Cu2NaKSe2 (space group P-3m1, no. 164) by PBEsol (remark: doubtful: the gap is so narrow that the bands may be crossed or inverted) -> calculated lowest direct band-gap energy E_dir 0.123 eV
TaAg3SSe3 (space group R3m, no. 160), -2.25% equibiaxial strain in (0001), other strain components zero by BLYP -> calculated energy band gap 1.50 eV